First-principles data

β-Si3N4(0001) with 6.0 Si-H and 6.0 NH per nm², reaction N-H* + Hf(NMe2)4 → N-Hf(NMe2)3* + HNMe2 (Hf(NMe2)4 = tetrakis(dimethylamido)hafnium), 1.50 nm² cell, gas at 10 Pa / transition-state theory on ωB97M-V//r2SCAN+rVV10 (remark: r2SCAN+rVV10 missed its lab check on sticking probabilities) / log10 of the net rate per site in s⁻¹ at 150 °C, for this reaction in the absence of competing ones -7.5 / log10 of the net rate per site in s⁻¹ at 250 °C, for this reaction in the absence of competing ones -7.4 / log10 of the net rate per site in s⁻¹ at 350 °C, for this reaction in the absence of competing ones -7.4 / log10 of the net rate per site in s⁻¹ at 450 °C, for this reaction in the absence of competing ones -7.3
disordered RuO2 layer on Ru(0001), with 3.8 OH per nm² (a model of ruthenium's native oxide), carrying the product of WF6 → WF5* + F* (with further changes of bonds), H2 adsorbed, in-plane cell area 1.57 nm² / r2SCAN+rVV10 (remark: one patch of a glass that a learned potential made; the precursor's own reaction is doubtful) / μ_cell(after adsorption) − μ_cell(before adsorption), positive for the positive end outward 0.00 e Å / adsorbate-induced work function shift 0.00 eV / zero-point energy (ZPE) contribution to the adsorption energy 0.06 eV / ΔS_ads (harmonic, 250 °C, 1 bar) -79 J/(mol K)
amorphous SiO₂ film surface with an areal OH density of 4.1/nm², reaction C8H18O3P* + H2O → OctPO3H2 + OH* at a full inhibitor layer of octylphosphonic acid (bound by OctPO3H2 + OH* → PC8H18O3* + H2O; 4.1 per nm²), surface cell area 1.45 nm², p = 10 Pa / transition-state theory on ωB97M-V//r2SCAN+rVV10 (remark: r2SCAN+rVV10 missed its lab check on layers' densities and losses; a higher saddle may lie on the way; no saddle was found; one patch of a glass that a learned potential made; the reference surface relaxed to a lower form; the slab has a lower form) / log10 of the reactive sticking probability at 250 °C -7.2
bare W(110), reaction [C4H9S]* + LaCp3 → C5H5* + [C4H9S]La(C5H5)2 (LaCp3 = tris(cyclopentadienyl)lanthanum) at a full inhibitor layer of butanethiol (bound by BuSH → C4H9S* + ½ H2; 6.1 per nm²), 1.48 nm² cell, gas at 10 Pa / transition-state theory on rev-vdW-DF2//r2SCAN+rVV10 (remark: not checked against measurements; an inhibitor lifts off the surface, over an unknown barrier; from a constrained structure, not a true saddle; with estimated vibrations) / log10 of the forward rate constant from the adsorbed state (s⁻¹) at 250 °C -63.4
amorphous WO₃ with an OH density of 4.1 nm⁻², as a model of native W oxide, H2O adsorbed on a full inhibitor layer of ethanol (bound by EtOH + OH* → C2H5O* + H2O; 3.4 per nm²), surface cell area 1.46 nm², p = 10 Pa / transition-state theory on r2SCAN+rVV10 (remark: this method missed its lab check on layers' densities and losses; one patch of a glass that a learned potential made) / base-10 logarithm of the equilibrium fractional coverage of the intact adsorbate at 250 °C, without reactions -6.8
amorphous MoO3 with 4.1 OH per nm² (a model of molybdenum's native oxide), bis(ethylcyclopentadienyl)ruthenium adsorbed on a full inhibitor layer of pyridine (bound by pyridine → C5H4N* + H*; 2.0 per nm²), less one molecule per cell,, 1.46 nm² cell / r2SCAN+rVV10 (remark: one patch of a glass that a learned potential made) / shortest distance from the molecule's Ru to the surface's H 2.68 Å / height of the precursor Ru atom above the topmost heavy atom of the undisturbed layer 1.0 Å / Bader net charge of the adsorbate 0.07 e
clean TiN (100) facet, reaction C2F3O2* + H2 → CF3COOH + H* at a full inhibitor layer of CF3COOH (bound by CF3COOH → C2O2F3* + ½ H2; 5.6 per nm²), surface cell area 1.78 nm², p = 10 Pa / transition-state theory on r2SCAN+rVV10 (remark: this method missed its lab check on layers' densities and losses; a higher saddle may lie on the way; the loss may only thin the layer) / log10 of the net rate per site in s⁻¹ at 150 °C, for this reaction in the absence of competing ones -27.6 / log10 of the net rate per site in s⁻¹ at 250 °C, for this reaction in the absence of competing ones -20.6 / log10 of the net rate per site in s⁻¹ at 350 °C, for this reaction in the absence of competing ones -15.9 / log10 of the net rate per site in s⁻¹ at 450 °C, for this reaction in the absence of competing ones -12.6
pristine Ru(0001), reaction Ru(EtCp)2 → C14H17Ru* + H* (by C-H scission; Ru(EtCp)2 = bis(ethylcyclopentadienyl)ruthenium) at a full inhibitor layer of FC6H4NH2 (bound by FC6H4NH2 → C6H5NF* + ½ H2; 2.5 per nm²), in-plane cell area 1.57 nm² / r2SCAN+rVV10 / C–H distance of the forming or breaking bond in the activated complex 1.61 Å / H–Ru distance of the forming or breaking bond in the activated complex 2.46 Å / C–Ru distance of the forming or breaking bond in the activated complex 2.27 Å